When the gas-phase ligand exchange NbBr5 + SiH3N(CH3)2 → Nb(N(CH3)2)Br4 + SiH3Br is calculated with transition-state theory with Eckart tunneling on PBE0-D3(BJ)//ωB97X-D3(BJ) (remark: not checked against measurements), the log10 rate constant (cm3 molecule-1 s-1, 100 °C, high-P limit) is -20.5, the log10 rate constant (cm3 molecule-1 s-1, 200 °C, high-P limit) is -19.7, the log10 rate constant (cm3 molecule-1 s-1, 300 °C, high-P limit) is -19.1 and the log10 rate constant (cm3 molecule-1 s-1, 400 °C, high-P limit) is -18.6.